DFT results

| Compound | Symmetry | Case | Functional | Result | observed |
|---|---|---|---|---|---|
| KAuO2 | Cmcm, #63 | uniaxial ε_[001] = +2%, ε_⊥ = 0 | DFT-PBE | theoretical smallest direct gap 1.686 eV | - |
| ordered Mg0.5Zn0.5O | Pmn2_1, #31 | +1.6% equibiaxial strain in (001), other strain components zero | DFT-PBEsol | theoretical band gap 1.67 eV | Mg0.5Zn0.5O (alloy): band gap = 4.5 eV (film, metastable solid solution) |
| InScNP | P3m1, #156 | - | DFT (LDA) | theoretical band gap 0.50 eV | - |
| marcasite-type RuSb2 | - | (100) in-plane biaxial strain of +0.75% | PET-OMat-S (machine-learned potential) | lowest optical-branch frequency at the BZ center (negative for an imaginary mode) 87.60 cm^-1 | - |